Formula & Case & Method & Remark & Isotropic ¹⁷⁷Hf hyperfine coupling a [MHz] & Axial ¹⁷⁷Hf hyperfine coupling b (A∥ = a + 2b) [MHz] \\
\hline
m-hafnium oxide & Nb-for-Hf substitution neighboring a Sc-for-Hf substitution, charge -1, spin 1/2, about C1 symmetry, nucleus: Hf with 7 O at 2.02 to 2.26 Å, 3.39 Å from the atom with the most spin & PBEsol on HSE06 geometries & hardly checked against measurements for such a metal; the isotropic part lacks core polarization & 29.5 & 0.57 \\